Simulation summary

When a nitrogen substitutional on oxygen complexed with a silicon substitutional on hafnium in monoclinic hafnium(IV) oxide (q = -1, 4-coordinate O site, point group C1) is calculated with RPBE at r2SCAN's lattice, the average distance between the defect Si atom and 3 neighboring O atoms is 1.695 angstrom and the d(N–Si) at the defect is 1.771 angstrom.